[rev-vdW-DF2] the reaction H2O* → OH* + H* on Mo(321) precovered with 7.2 Br per nm², 1.11 nm² cell: O-H distance in the transition state (breaking bond) = 1.29 Å, magnitude of the transition state's imaginary frequency (rigid slab) = 1371 cm-1, net Bader charge on the adsorbate in the transition state = -0.42 e, zero-point correction to the forward barrier = -0.19 eV
[rev-vdW-DF2] the reaction H2O* → OH* + H* on Rh(211) precovered with 1.7 (Cp) per nm², 1.78 nm² cell (remark: the search may have missed a lower arrangement of the layer): O-H distance in the transition state (breaking bond) = 1.54 Å, magnitude of the transition state's imaginary frequency (rigid slab) = 756 cm-1, net Bader charge on the adsorbate in the transition state = -0.29 e, zero-point correction to the forward barrier = -0.18 eV
[rev-vdW-DF2] decomposition of surface-bound HCOOH to surface-bound HCOO and H on Ru(101̄5) with 8.9 coadsorbed CO per nm², 1.35 nm² surface supercell (remark: the search may have missed a lower arrangement of the layer): O-H distance in the transition state (breaking bond) = 1.19 Å, magnitude of the transition state's imaginary frequency (rigid slab) = 946 cm-1, net Bader charge on the adsorbate in the transition state = -0.17 e, zero-point correction to the forward barrier = -0.21 eV